Relaxed structures from a DFT study of P substituting for Al at the coincidence interface of Al3Sc(111) with Si-terminated 3C-SiC(111)

They can include metastable forms and reference structures, such as a clean host or a free molecule. Learned potentials proposed many of the starting structures, and made any amorphous part.

A periodic cell (Al71C52PSc24Si52), relaxed in r2SCAN with the first 42 atoms held:
200
Lattice="11.5584 0 0 -5.7792 10.0099 0 -5.7792 3.3366 24.418" pbc="T T T"
Si -1.353 5.386 20.948
Si -3.546 7.731 20.938
Si -0.467 8.432 20.938
Si -5.741 10.021 20.948
Si -2.613 10.748 20.938
Si 0.468 11.504 20.948
Si 0.934 3.042 20.951
Si 4.047 3.822 20.981
Si -4.425 4.646 20.951
Si 1.764 6.127 20.981
Si -6.657 6.952 20.981
Si 2.645 9.213 20.951
Si -7.988 12.307 20.989
C -3.136 5.917 21.523
C -0.034 6.62 21.521
C -5.331 8.262 21.521
C -2.209 8.97 21.458
C 0.899 9.693 21.523
C -4.389 11.3 21.523
C -1.26 12.028 21.521
C -0.912 3.6 21.637
C 2.263 4.311 21.634
C -6.189 5.163 21.634
C 3.079 7.427 21.634
C -7.508 10.533 21.637
C -9.764 12.778 21.637
Sc -5.177 3.928 23.545
Al -2.055 3.921 23.535
Sc 0.688 4.052 23.545
Al -0.542 6.639 23.52
Al -5.061 8.692 23.52
Sc -7.916 8.92 23.545
Al -6.658 11.362 23.535
Al -9.471 11.628 23.535
Al -1.023 11.58 23.52
Al 3.391 4.073 23.639
Al -6.547 6.259 23.639
Al -3.393 6.317 23.55
Al 2.309 6.569 23.639
Al 0.681 9.271 23.55
Al -3.914 11.323 23.55
Sc -2.209 8.97 23.655
Al -5.166 8.98 1.449
Al -0.787 1.422 1.518
Al 2.108 1.417 1.459
Al 5.003 1.487 1.45
Al 7.819 1.469 1.52
Sc 0.687 3.889 1.468
Al -2.217 4.012 1.526
Al 3.585 3.972 1.523
Sc 6.473 4.049 1.469
Al -0.798 6.442 1.46
Al 2.06 6.425 1.518
Al -3.659 6.514 1.463
Al 4.951 6.515 1.526
Sc -2.246 8.974 1.495
Al 0.589 8.981 1.46
Sc 3.438 8.972 1.464
Al 0.616 2.293 3.841
Sc 3.511 2.292 3.823
Sc 9.274 2.304 3.818
Sc 0.593 7.305 3.833
Sc 6.392 7.325 3.834
Al -3.728 9.812 3.849
Al 2.032 9.807 3.85
Al 4.925 9.806 3.846
Al 6.388 2.313 3.861
Al -0.83 4.802 3.863
Al 2.069 4.801 3.863
Al 4.947 4.821 3.873
Al 7.842 4.824 3.851
Al -2.282 7.306 3.859
Al 3.483 7.3 3.866
Al -0.832 9.814 3.852
Al 4.898 3.128 6.236
Al 7.784 3.135 6.197
Al -0.883 3.154 6.186
Al 2.014 3.16 6.194
Sc -2.332 5.665 6.244
Al 0.568 5.656 6.232
Al 6.346 5.65 6.238
Al -0.888 8.147 6.241
Al 2.017 8.135 6.234
Al 4.902 8.149 6.215
Al -3.767 8.16 6.236
Al -2.321 10.639 6.218
Sc 0.561 10.62 6.245
Al 3.461 10.643 6.187
Sc -5.207 10.661 6.196
Sc 3.465 5.646 6.275
Al 7.76 1.425 8.54
Al -0.898 1.499 8.511
Al 1.963 1.523 8.522
Al -2.383 3.995 8.525
Al 4.88 1.436 8.615
Sc 6.293 3.927 8.592
Sc 0.515 4.013 8.564
Al 3.425 3.963 8.628
Al -0.921 6.494 8.627
Al 2.003 6.488 8.644
Al -5.247 9.034 8.559
Sc -2.371 9.009 8.636
Sc 3.485 8.987 8.572
Al -3.825 6.489 8.66
Al 4.9 6.486 8.668
Al 0.566 8.945 8.666
P -3.964 9.962 10.609
Sc -2.403 2.319 10.733
Sc 3.344 2.162 10.943
Al -1.087 4.827 10.921
Al 1.998 4.843 10.941
Al -6.619 10.001 10.948
Al 6.304 2.156 10.963
Al 0.428 2.442 10.959
Al 4.788 4.731 10.987
Al -3.94 4.777 10.986
Al -2.414 7.27 10.977
Al 3.487 7.285 10.996
Al 2.105 9.727 11.016
Sc 0.48 7.226 11.068
Sc -5.197 7.564 11.084
Al -0.872 9.732 11.078
Si -2.157 2.289 13.419
Si 0.947 3.012 13.424
Si 4.073 3.816 13.442
Si -1.239 5.348 13.438
Si 1.855 6.123 13.423
Si 4.903 6.874 13.437
Si -3.417 7.64 13.418
Si -0.382 8.543 13.449
Si -5.785 9.968 13.416
Si -2.564 10.759 13.405
Si -4.349 4.607 13.459
Si 2.691 9.263 13.454
Si 0.515 11.599 13.488
C 2.284 4.329 14.044
C 0.077 6.687 13.991
C -5.264 8.154 13.96
C -4.396 11.224 14.021
C 4.512 2.047 14.099
C 7.623 2.832 14.12
C -0.802 3.57 14.086
C 5.393 5.107 14.066
C -3.007 5.874 14.078
C 3.153 7.426 14.058
C -2.161 8.97 14.059
C 0.935 9.791 14.099
C -7.514 10.494 14.11
Si 0.059 6.676 15.934
Si -5.28 8.173 15.918
Si -4.406 11.258 15.93
Si -3.949 2.812 15.985
Si -0.834 3.577 15.961
Si 2.266 4.347 15.952
Si 5.378 5.105 15.965
Si -3.044 5.876 15.962
Si 3.161 7.425 15.96
Si -2.176 8.97 15.95
Si 0.937 9.762 15.979
Si -7.509 10.506 15.971
Si -1.291 12.053 15.977
C -4.842 6.389 16.547
C -1.723 7.173 16.544
C -3.963 9.467 16.533
C 2.698 2.551 16.555
C 5.819 3.321 16.587
C -2.615 4.088 16.58
C 0.492 4.879 16.554
C 3.598 5.628 16.567
C 1.386 7.949 16.557
C -7.053 8.697 16.553
C -0.85 10.254 16.565
C 2.276 11.024 16.589
C -6.174 11.793 16.565
Si -1.747 7.173 18.442
Si -3.969 9.484 18.436
Si 2.697 2.553 18.454
Si 5.81 3.311 18.47
Si -2.633 4.086 18.464
Si 0.468 4.877 18.454
Si 3.588 5.63 18.467
Si -4.859 6.404 18.452
Si 1.367 7.938 18.458
Si -7.062 8.71 18.454
Si -0.856 10.245 18.451
Si 2.265 11.023 18.469
Si -6.191 11.798 18.456
C -3.537 7.685 19.031
C -0.408 8.445 19.038
C -2.636 10.774 19.034
C 0.908 3.086 19.063
C 4.032 3.839 19.082
C -4.423 4.591 19.068
C -1.321 5.371 19.054
C 1.81 6.141 19.08
C -6.643 6.915 19.078
C 2.721 9.222 19.064
C -5.746 10.014 19.05
C 0.49 11.522 19.059
C -7.969 12.306 19.09

A periodic cell (Al71C52PSc24Si52), relaxed in r2SCAN with the first 42 atoms held:
200
Lattice="11.5584 0 0 -5.7792 10.0099 0 -5.7792 3.3366 24.418" pbc="T T T"
Si -1.353 5.386 20.948
Si -3.546 7.731 20.938
Si -0.467 8.432 20.938
Si -5.741 10.021 20.948
Si -2.613 10.748 20.938
Si 0.468 11.504 20.948
Si 0.934 3.042 20.951
Si 4.047 3.822 20.981
Si -4.425 4.646 20.951
Si 1.764 6.127 20.981
Si -6.657 6.952 20.981
Si 2.645 9.213 20.951
Si -7.988 12.307 20.989
C -3.136 5.917 21.523
C -0.034 6.62 21.521
C -5.331 8.262 21.521
C -2.209 8.97 21.458
C 0.899 9.693 21.523
C -4.389 11.3 21.523
C -1.26 12.028 21.521
C -0.912 3.6 21.637
C 2.263 4.311 21.634
C -6.189 5.163 21.634
C 3.079 7.427 21.634
C -7.508 10.533 21.637
C -9.764 12.778 21.637
Sc -5.177 3.928 23.545
Al -2.055 3.921 23.535
Sc 0.688 4.052 23.545
Al -0.542 6.639 23.52
Al -5.061 8.692 23.52
Sc -7.916 8.92 23.545
Al -6.658 11.362 23.535
Al -9.471 11.628 23.535
Al -1.023 11.58 23.52
Al 3.391 4.073 23.639
Al -6.547 6.259 23.639
Al -3.393 6.317 23.55
Al 2.309 6.569 23.639
Al 0.681 9.271 23.55
Al -3.914 11.323 23.55
Sc -2.209 8.97 23.655
Al -0.75 6.426 1.448
Al -5.127 8.969 1.448
Al -0.739 1.405 1.525
Al 2.149 1.402 1.465
Al 5.044 1.471 1.458
Al 7.859 1.454 1.524
Sc 0.731 3.869 1.468
Al 3.624 3.949 1.522
Al -2.174 3.99 1.523
Sc 6.512 4.03 1.467
Al 2.1 6.412 1.517
Al -3.616 6.496 1.454
Al 4.99 6.499 1.515
Sc -2.206 8.96 1.496
Al 0.63 8.968 1.461
Sc 3.479 8.96 1.465
Sc 3.587 2.26 3.835
Sc 9.36 2.269 3.819
Al 7.921 4.785 3.844
Al -2.197 7.271 3.843
Sc 0.672 7.276 3.827
Sc 6.471 7.289 3.804
Al 0.699 2.245 3.869
Al 6.471 2.281 3.865
Al -0.743 4.764 3.859
Al 2.141 4.763 3.868
Al 5.026 4.787 3.864
Al 3.558 7.274 3.858
Al -3.658 9.786 3.866
Al -0.755 9.782 3.861
Al 2.119 9.78 3.856
Al 5.02 9.78 3.866
Al -0.742 3.112 6.186
Al 2.136 3.112 6.223
Al 5.021 3.089 6.231
Al 7.916 3.087 6.185
Sc -2.208 5.619 6.226
Al 0.687 5.624 6.227
Al 6.46 5.592 6.194
Al -3.646 8.067 6.167
Al -0.76 8.107 6.232
Al 2.146 8.104 6.235
Al 5.026 8.066 6.17
Al -2.197 10.611 6.233
Sc 0.688 10.586 6.247
Al 3.602 10.598 6.197
Sc 3.574 5.601 6.258
Sc -5.057 10.558 6.337
Al 7.934 1.381 8.53
Al -0.714 1.515 8.547
Al -2.22 3.941 8.509
P -5.08 8.884 8.506
Al 5.036 1.389 8.628
Al 3.584 3.934 8.629
Sc 6.46 3.879 8.566
Sc 0.669 4.005 8.576
Al -3.663 6.376 8.574
Al 5.021 6.375 8.574
Al -0.78 6.474 8.61
Al 2.141 6.473 8.622
Sc -2.345 8.949 8.569
Al 0.712 8.908 8.643
Sc 3.784 8.957 8.583
Al 2.17 1.535 8.68
Sc -2.18 2.276 10.726
Sc -5.099 7.436 10.796
Al 6.558 2.124 10.936
Al -0.925 4.812 10.935
Al -2.318 7.283 10.946
Al -0.696 9.685 10.942
Sc 3.705 2.284 11.044
Al 0.709 2.458 11.013
Al -3.76 4.713 10.999
Al 2.18 4.838 10.982
Al 5.011 4.784 10.967
Sc 0.651 7.203 11.028
Al 3.653 7.254 10.958
Al 2.28 9.714 10.979
Al -3.581 9.916 11.022
Al -6.389 9.973 10.982
Si -2.219 2.311 13.414
Si 4.011 3.888 13.431
Si -4.391 4.618 13.448
Si -1.28 5.369 13.44
Si 1.821 6.147 13.434
Si 4.891 6.937 13.412
Si -3.496 7.666 13.402
Si -0.438 8.552 13.422
Si -2.737 10.736 13.433
Si 0.454 11.6 13.439
Si 0.886 3.049 13.46
Si 2.653 9.275 13.453
Si -5.824 10.004 13.464
C 4.412 2.055 13.989
C 5.356 5.147 14.045
C 0.032 6.71 13.996
C -5.308 8.195 14.014
C 7.558 2.84 14.107
C -0.862 3.595 14.104
C 2.235 4.361 14.066
C -3.057 5.896 14.066
C 3.123 7.451 14.055
C -2.216 8.98 14.055
C 0.883 9.803 14.072
C -7.571 10.514 14.117
C -4.474 11.265 14.089
Si 0.026 6.694 15.934
Si -5.313 8.195 15.939
Si -2.213 8.979 15.95
Si -1.35 12.064 15.932
Si -3.994 2.821 15.971
Si -0.879 3.595 15.971
Si 2.23 4.369 15.963
Si 5.345 5.13 15.951
Si -3.083 5.892 15.955
Si 3.134 7.445 15.957
Si 0.899 9.775 15.961
Si -7.552 10.521 15.98
Si -4.457 11.282 15.971
C -1.756 7.186 16.543
C -3.992 9.485 16.549
C -0.887 10.272 16.542
C 2.664 2.569 16.556
C 5.769 3.328 16.555
C -2.659 4.1 16.577
C 0.458 4.895 16.56
C 3.57 5.646 16.567
C -4.874 6.401 16.552
C 1.357 7.966 16.551
C -7.087 8.715 16.565
C 2.234 11.037 16.584
C -6.22 11.81 16.583
Si -1.768 7.181 18.441
Si -3.986 9.492 18.444
Si -0.877 10.258 18.441
Si 2.682 2.562 18.457
Si 5.781 3.315 18.455
Si -2.659 4.094 18.462
Si 0.447 4.886 18.457
Si 3.57 5.641 18.467
Si -4.879 6.41 18.454
Si 1.348 7.949 18.454
Si -7.083 8.721 18.459
Si 2.241 11.031 18.466
Si -6.217 11.807 18.466
C -3.553 7.69 19.033
C -0.426 8.455 19.032
C -2.651 10.782 19.034
C 0.892 3.093 19.064
C 4.016 3.847 19.08
C -4.446 4.593 19.063
C -1.34 5.377 19.053
C 1.794 6.149 19.079
C -6.659 6.922 19.08
C 2.702 9.232 19.065
C -5.762 10.022 19.055
C 0.47 11.53 19.053
C -7.991 12.313 19.092

A slab (Al71C52PSc24Si52, net moment 1 μB), relaxed in r2SCAN with the first 42 atoms held:
200
Lattice="11.5584 0 0 -5.7792 10.0099 0 0 0 35.03" pbc="T T F"
Si 0.038 0.011 13.966
Si 3.166 0.738 13.956
Si 6.247 1.494 13.966
Si 9.35 2.297 14.007
Si 0.934 3.042 13.97
Si 4.047 3.822 13.999
Si 7.133 4.646 13.97
Si -1.353 5.386 13.966
Si 1.764 6.127 13.999
Si 4.901 6.952 13.999
Si -3.546 7.731 13.956
Si -0.467 8.432 13.956
Si 2.645 9.213 13.97
C 1.39 1.29 14.541
C 4.519 2.018 14.539
C -3.136 5.917 14.541
C -0.034 6.62 14.539
C 6.227 8.263 14.539
C -2.209 8.97 14.476
C 0.899 9.693 14.541
C 9.83 0.523 14.655
C 7.574 2.768 14.655
C -0.912 3.6 14.655
C 2.263 4.312 14.652
C 5.369 5.163 14.652
C 3.079 7.427 14.652
Al 4.756 1.57 16.538
Al -0.542 6.639 16.538
Al 6.497 8.692 16.538
Al 1.865 1.313 16.568
Al 10.68 1.352 16.554
Al 7.867 1.618 16.554
Al -2.055 3.921 16.554
Sc 6.381 3.928 16.563
Sc 0.688 4.052 16.563
Al -3.393 6.317 16.568
Sc 3.642 8.921 16.563
Al 0.681 9.271 16.568
Al 3.391 4.073 16.657
Al 5.011 6.259 16.657
Al 2.309 6.569 16.657
Sc -2.209 8.97 16.673
Si 3.124 0.758 6.498
Si 6.238 1.525 6.497
Si 9.356 2.296 6.506
Si 0.902 3.071 6.503
Si 4.009 3.841 6.501
Si 7.128 4.599 6.502
Si -1.32 5.377 6.503
Si 1.788 6.153 6.501
Si 4.908 6.91 6.501
Si -3.543 7.683 6.499
Si -0.434 8.456 6.501
Si 2.686 9.226 6.498
Si -5.762 9.995 6.501
C 9.798 0.501 7.078
C 1.346 1.277 7.077
C 4.457 2.045 7.073
C 7.576 2.803 7.077
C -0.875 3.586 7.082
C 2.233 4.359 7.08
C 5.351 5.114 7.08
C -3.101 5.888 7.077
C 0.011 6.665 7.079
C 3.132 7.429 7.077
C 6.238 8.199 7.076
C -2.212 8.973 7.072
C 0.904 9.736 7.073
Si 9.798 0.502 8.98
Si 1.347 1.278 8.979
Si 4.459 2.041 8.976
Si 7.572 2.804 8.979
Si -0.878 3.586 8.982
Si 2.235 4.358 8.983
Si 5.348 5.115 8.982
Si -3.103 5.889 8.979
Si 0.012 6.664 8.98
Si 3.133 7.429 8.98
Si 6.239 8.201 8.978
Si -2.21 8.972 8.973
Si 0.906 9.736 8.976
C 4.908 0.243 9.569
C 8.023 1.008 9.582
C -0.432 1.793 9.583
C 2.68 2.564 9.582
C 5.793 3.318 9.584
C 8.898 4.089 9.583
C 0.455 4.87 9.586
C 3.573 5.633 9.59
C 6.675 6.399 9.584
C -1.769 7.172 9.572
C 1.357 7.94 9.583
C 4.465 8.714 9.584
C -3.988 9.489 9.571
Si 4.91 0.235 11.464
Si 8.024 1.012 11.477
Si -0.434 1.792 11.477
Si 2.688 2.557 11.479
Si 5.795 3.309 11.48
Si 8.9 4.087 11.478
Si 0.447 4.87 11.481
Si 3.571 5.634 11.489
Si 6.677 6.408 11.48
Si -1.775 7.174 11.465
Si 1.348 7.937 11.479
Si 4.471 8.721 11.48
Si -3.982 9.493 11.465
C 0.017 0.01 12.07
C 3.135 0.768 12.054
C 6.256 1.513 12.07
C 9.35 2.297 12.102
C 0.894 3.084 12.084
C 4.023 3.842 12.098
C 7.117 4.591 12.084
C -1.341 5.369 12.071
C 1.793 6.138 12.099
C 4.897 6.921 12.099
C -3.556 7.69 12.055
C -0.426 8.444 12.054
C 2.701 9.226 12.084
Al 0.628 2.307 18.893
Sc 3.478 2.3 18.898
Al 6.432 2.31 18.889
Sc 9.351 2.297 18.923
Al 7.926 4.748 18.894
Al -0.737 4.82 18.888
Sc 6.507 7.218 18.897
Sc 0.732 7.384 18.895
Al 2.162 9.848 18.892
Al 5.024 9.773 18.885
Al 2.079 4.806 18.96
Al 5.037 4.755 18.96
Al -2.154 7.299 18.951
Al 3.602 7.34 18.958
Al -3.68 9.759 18.95
Al -0.786 9.853 18.95
Sc 0.67 0.623 21.245
Al 3.559 0.628 21.293
Sc 6.466 0.645 21.251
Al 9.356 0.626 21.279
Al -0.756 3.139 21.279
Al 2.106 3.135 21.28
Al 5.007 3.127 21.291
Al 7.901 3.135 21.279
Sc -2.195 5.625 21.255
Al 0.685 5.647 21.287
Sc 3.575 5.633 21.264
Al 6.469 5.616 21.282
Al -3.644 8.125 21.294
Al -0.757 8.15 21.29
Al 5.033 8.126 21.288
Al 2.14 8.151 21.279
Al -0.762 1.466 23.632
Al 5.018 1.464 23.649
Al 7.907 1.469 23.64
Al -2.2 3.964 23.641
Al 3.575 3.968 23.649
Al -0.756 6.467 23.644
Al 2.125 6.468 23.636
Al 5.029 6.471 23.641
Al -5.094 8.961 23.641
Al 0.681 8.975 23.644
Sc 3.575 8.972 23.644
Al 2.121 1.455 23.651
Sc 0.687 3.963 23.656
Sc 6.468 3.966 23.652
Al -3.653 6.472 23.669
Sc -2.205 8.969 23.661
Sc 3.576 2.296 25.979
Sc 9.359 2.299 25.974
Al -0.721 4.779 26.046
Al 5.042 4.794 26.041
Sc 0.687 7.298 25.972
Al 3.546 7.337 25.979
Sc 6.432 7.322 26.038
Al -3.633 9.788 26.046
Al 2.132 9.804 26.029
Al 4.977 9.814 25.979
Al 0.691 2.313 26.071
Al 6.464 2.341 26.051
Al 2.12 4.787 26.069
Al 7.895 4.791 26.052
Al -2.203 7.319 26.054
Al -0.797 9.784 26.055
Sc 0.61 0.486 28.324
Sc 6.438 0.647 28.329
Sc -2.162 5.609 28.345
Sc 3.663 5.772 28.322
P 4.949 8.178 28.289
Al 3.536 0.597 28.517
Al 9.284 0.613 28.476
Al -0.709 3.088 28.521
Al 2.117 3.142 28.515
Al 7.896 3.134 28.498
Al 5.029 3.184 28.515
Al 0.75 5.614 28.519
Al 6.555 5.564 28.494
Al -3.541 8.097 28.492
Al -0.766 8.15 28.498
Al 2.109 8.208 28.474

A slab (Al71C52PSc24Si52, net moment 2 μB), relaxed in r2SCAN with the first 42 atoms held:
200
Lattice="11.5584 0 0 -5.7792 10.0099 0 0 0 35.03" pbc="T T F"
Si 0.038 0.011 13.966
Si 3.166 0.738 13.956
Si 6.247 1.494 13.966
Si 9.35 2.297 14.007
Si 0.934 3.042 13.97
Si 4.047 3.822 13.999
Si 7.133 4.646 13.97
Si -1.353 5.386 13.966
Si 1.764 6.127 13.999
Si 4.901 6.952 13.999
Si -3.546 7.731 13.956
Si -0.467 8.432 13.956
Si 2.645 9.213 13.97
C 1.39 1.29 14.541
C 4.519 2.018 14.539
C -3.136 5.917 14.541
C -0.034 6.62 14.539
C 6.227 8.263 14.539
C -2.209 8.97 14.476
C 0.899 9.693 14.541
C 9.83 0.523 14.655
C 7.574 2.768 14.655
C -0.912 3.6 14.655
C 2.263 4.312 14.652
C 5.369 5.163 14.652
C 3.079 7.427 14.652
Al 4.756 1.57 16.538
Al -0.542 6.639 16.538
Al 6.497 8.692 16.538
Al 1.865 1.313 16.568
Al 10.68 1.352 16.554
Al 7.867 1.618 16.554
Al -2.055 3.921 16.554
Sc 6.381 3.928 16.563
Sc 0.688 4.052 16.563
Al -3.393 6.317 16.568
Sc 3.642 8.921 16.563
Al 0.681 9.271 16.568
Al 3.391 4.073 16.657
Al 5.011 6.259 16.657
Al 2.309 6.569 16.657
Sc -2.209 8.97 16.673
P -0.877 3.583 4.733
Si 3.112 0.778 6.475
Si 6.26 1.526 6.474
Si 9.49 2.43 6.528
Si 0.717 3.128 6.526
Si 3.984 3.836 6.478
Si 7.121 4.593 6.476
Si -1.278 5.192 6.524
Si 1.787 6.16 6.472
Si 4.908 6.912 6.479
Si -3.523 7.662 6.472
Si -0.445 8.435 6.476
Si 2.692 9.255 6.474
Si -5.757 9.999 6.473
C 9.815 0.551 7.034
C 1.315 1.316 7.033
C 7.621 2.813 7.036
C 2.183 4.351 7.033
C -3.071 5.846 7.031
C -0.005 6.616 7.032
C 6.25 8.193 7.049
C -2.219 8.977 7.05
C 4.464 2.049 7.053
C 5.337 5.111 7.058
C 3.135 7.445 7.053
C 0.902 9.728 7.053
C -0.877 3.586 7.438
Si 9.805 0.518 8.964
Si 1.336 1.29 8.964
Si 4.459 2.042 8.958
Si 7.586 2.808 8.966
Si 2.218 4.356 8.965
Si 5.345 5.114 8.96
Si -3.094 5.874 8.962
Si 0.007 6.648 8.963
Si 3.131 7.433 8.958
Si 6.242 8.202 8.954
Si -2.212 8.973 8.954
Si 0.905 9.735 8.958
Si -0.878 3.586 9.201
C -3.99 9.495 9.55
C 4.907 0.243 9.556
C 8.026 1.01 9.568
C -0.426 1.768 9.645
C 2.677 2.566 9.568
C 5.797 3.317 9.564
C 8.872 4.095 9.645
C 0.473 4.888 9.647
C 3.566 5.632 9.567
C 6.679 6.397 9.56
C -1.77 7.169 9.555
C 1.352 7.936 9.561
C 4.465 8.721 9.56
Si 4.909 0.235 11.454
Si 8.024 1.012 11.47
Si -0.429 1.769 11.511
Si 2.686 2.558 11.471
Si 5.794 3.309 11.469
Si 8.877 4.093 11.511
Si 0.463 4.887 11.514
Si 3.571 5.634 11.476
Si 6.677 6.409 11.467
Si -1.775 7.173 11.456
Si 1.347 7.937 11.468
Si 4.471 8.721 11.467
Si -3.982 9.494 11.454
C 3.134 0.768 12.048
C -3.556 7.69 12.046
C -0.426 8.444 12.048
C 6.255 1.513 12.064
C 9.346 2.294 12.111
C 0.897 3.083 12.092
C 4.022 3.841 12.09
C 7.102 4.595 12.094
C -1.342 5.372 12.079
C 1.803 6.148 12.11
C 4.896 6.921 12.086
C 2.7 9.227 12.075
C -5.759 10.005 12.081
Al 0.628 2.307 18.893
Sc 3.477 2.301 18.897
Al 6.431 2.31 18.887
Sc 9.351 2.297 18.922
Al 7.925 4.747 18.893
Al -0.738 4.821 18.888
Sc 6.507 7.218 18.899
Sc 0.731 7.384 18.894
Al 2.162 9.848 18.892
Al 5.022 9.773 18.886
Al -0.786 9.853 18.949
Al 2.079 4.807 18.961
Al 5.034 4.756 18.96
Al -2.153 7.3 18.95
Al 3.601 7.34 18.96
Al -3.683 9.761 18.95
Sc 6.465 0.645 21.247
Sc 0.667 0.622 21.252
Al 3.557 0.628 21.292
Al 9.355 0.623 21.281
Al -0.756 3.138 21.276
Al 2.104 3.136 21.28
Al 5.005 3.128 21.289
Al 7.897 3.135 21.275
Sc -2.2 5.628 21.251
Al 0.685 5.647 21.285
Sc 3.574 5.636 21.27
Al 6.466 5.617 21.285
Al -3.647 8.126 21.295
Al 5.027 8.129 21.296
Al -0.758 8.152 21.287
Al 2.142 8.153 21.281
Al -0.754 1.454 23.645
Al 2.12 1.46 23.646
Al 5.012 1.468 23.646
Al 7.902 1.472 23.631
Al -2.202 3.961 23.624
Al 3.57 3.966 23.644
Al -0.756 6.471 23.627
Al 2.138 6.467 23.648
Al 0.676 8.978 23.633
Sc 0.684 3.965 23.654
Sc 6.461 3.97 23.653
Al -3.649 6.469 23.662
Al 5.023 6.474 23.659
Al -5.099 8.965 23.66
Sc -2.211 8.973 23.661
Sc 3.568 8.976 23.653
Sc 9.351 2.301 25.947
Sc 0.681 7.305 25.944
Sc 3.567 2.302 25.974
Al 6.459 2.343 26.048
Al -0.731 4.784 26.029
Al 7.903 4.777 26.035
Al -2.186 7.319 26.037
Al 2.121 9.811 26.029
Al 0.682 2.322 26.063
Al 2.107 4.791 26.061
Al 5.03 4.803 26.051
Al 3.564 7.34 26.057
Sc 6.462 7.304 26.058
Al -3.648 9.796 26.054
Al -0.801 9.787 26.051
Al 4.985 9.798 26.056
Sc 6.451 0.639 28.331
Sc -2.153 5.604 28.332
Sc 0.676 0.589 28.366
Al 6.544 5.454 28.426
Sc 3.607 5.663 28.363
Al -3.451 8.159 28.427
Al 3.576 0.634 28.509
Al 9.305 0.676 28.463
Al -0.699 3.121 28.478
Al 2.123 3.138 28.514
Al 5.015 3.129 28.507
Al 7.919 3.113 28.496
Al 0.727 5.591 28.479
Al -0.737 8.139 28.494
Al 2.064 8.158 28.459
